compound, space group, case, functional, calculated energy band gap [eV]
orthorhombic ordered CdS₀.₅Te₀.₅, "Pmc2₁, #26", -, HISS+SOC, 1.73
tetragonal BaSnS₃, "P4mm, #99", -, HSE, 0.00
Te2As2S, R-3m, "sheet, 3 layers", HSE12s, 1.14
triclinic CdGe₂O₅ (100), "P-1, #2", d_slab = 9.7 Å, GGA-PBEsol, 1.58